## KLiO [P4/nmm]
TDDFT on the F centre (PBE0, in an embedded cluster) results
band-averaged optical absorption energy of the F centre calculated with TD-DFT: 3.78 eV
lowest F-center absorption energy (TDDFT): 3.36 eV
splitting of the F-center band components at the TD-DFT level: 0.62 eV

## antiperovskite Li3OCl
TDDFT on the F centre (PBE0, in an embedded cluster) results
band-averaged optical absorption energy of the F centre calculated with TD-DFT: 3.50 eV
lowest F-center absorption energy (TDDFT): 3.50 eV
splitting of the F-center band components at the TD-DFT level: 0.00 eV